Simulation summary

GGA-PBEsol run on diffusion of the pair of substitutional Cu and a vacancy on Ti sites along the Σ5 (210)[001] symmetric tilt grain boundary in rock-salt TiN (remark: not checked against measurements) finished: segregation energy from the same defect in bulk TiN (negative if bound) = -1.22 eV